Calculated properties

At the SevenNet-l3i5 (machine-learned potential) level, MgZn₂Al₂O₆ (R3m) shows a compression modulus of 161 GPa.
According to DFT (PBEsol), RaMgAsH (P3m1) has a compression modulus of 40 GPa.
According to PET-OMAD-S (machine-learned potential), Cs₃KPt₂H₄ (P4̄m2) has a compression modulus of 14 GPa.
According to DFT (PBEsol), NaLiTe (F4̄3m) has a compression modulus of 23 GPa.
At the PET-MAD-S 1.6 (machine-learned potential) level, SrCuIn₂Ge (I4mm) shows a compression modulus of 60 GPa.
According to DFT (PBEsol), AgLaCu (P4/nmm) has a compression modulus of 58 GPa.
At the SevenNet-0 (machine-learned potential) level, Ti₃Mn₂Pd (P4/mmm) shows a compression modulus of 180 GPa.
At the DFT (PBEsol) level, GaAl₂BN₄ (R3m) shows a compression modulus of 218 GPa.